Calculated properties

clean (110) facet of W, reaction SiH3(NSi2H6) → SiH3* + NSi2H6* at a full inhibitor layer of aniline (bound by aniline → C6H6N* + ½ H2; 2.7 per nm²), 1.48 nm² cell by r²SCAN+rVV10 (remark: an unconfirmed saddle; other bonds change too) => reacting Si–N bond distance at the saddle point 2.54 Å, reacting Si–W bond distance at the saddle point 2.53 Å, reacting N–W bond distance at the saddle point 2.24 Å
bare Mo(110), reaction Si(NCO)4 → Si(NCO)3* + NCO* at a full inhibitor layer of aniline (bound by aniline → C6H6N* + ½ H2; 2.6 per nm²), less one molecule per cell,, 1.54 nm² cell by r²SCAN+rVV10 => reacting Si–N bond distance at the saddle point 1.99 Å, reacting Si–Mo bond distance at the saddle point 2.45 Å, reacting N–Mo bond distance at the saddle point 2.53 Å